Simulation summary

PBEsol run on cristobalite silicon dioxide in P4_12_12, +2% biaxial strain parallel to (110) finished: theoretical band gap = 6.11 eV [expt.: unstrained SiO2 (phase not stated): band gap 8.95 eV]
optB88-vdW run on Cd2SrAs2 in P-3m1, ε_[1-100] = +2%, uniaxial (remark: doubtful: the gap is so narrow that the bands may be crossed or inverted) finished: theoretical direct band gap = 0.052 eV
PBEsol run on MoNbAs2 in Pmm2, +2% biaxial strain parallel to (010) finished: mean atomic volume = 16.9 Å^3/atom
PBE run on CoIrGeSi in P2_1, ε_[100] = -0.75%, uniaxial finished: total energy per atom referenced to zero strain = 0.328 meV atom⁻¹, uniaxial tensile stress (negative in compression) = -1.057 GPa
r2SCAN run on SnAsSe, ultrathin sheet, lattice parameters set to GeAsSe values finished: E_vac − E_CBM = 3.57 eV
r2SCAN run on palladium finished: N(E) within ~0.2 eV of EF = 2.064 states/eV per atom, average Fermi velocity = 2.891 10⁵ m/s, isotropic shear modulus μ (Hill approximation) = 42.14 GPa, Young's modulus (Voigt–Reuss–Hill average) = 117.5 GPa, elastic stiffness c11 = 216.4 GPa, elastic stiffness c12 = 170.5 GPa [expt.: shear modulus 43 GPa (polycrystal), Young's modulus 121 GPa (fcc, 293 K, dynamic), C11 227.1 GPa (cubic, single crystal), C12 175.2 GPa (280 K)]
PBE run on ordered Sn0.5Ge0.5O2 in Cmmm, +3% [001] uniaxial strain, lateral dimensions fixed finished: total energy per atom referenced to zero strain = 11.50 meV atom⁻¹, uniaxial tensile stress (negative in compression) = 10.93 GPa
PW91 run on ordered TiCl1.5Br1.5, ultrathin sheet, in-plane εxx = εyy = +2% finished: largest local magnetic moment (spin contribution) = 0.805 μB
PBE run on SnSi4C5 in I-4m2, -1.5% biaxial strain in the (001) plane (remark: without LO-TO splitting) finished: top zone-centre optical mode = 885 cm-1
PET-OMat-S (machine-learned potential) run on Al4NiRhRu2 in R-3m finished: bulk modulus = 187 GPa
PBEsol run on SnCo2Ag in Pmm2 finished: enthalpy of formation = 0.23 eV/atom
PBEsol run on Fe3Co3Ni2 in Pmmm, at 4 GPa finished: N(E) within ~0.2 eV of EF = 0.997 states/eV per atom, spin polarization near the Fermi level = -38.19 %, largest local magnetic moment (spin contribution) = 2.508 μB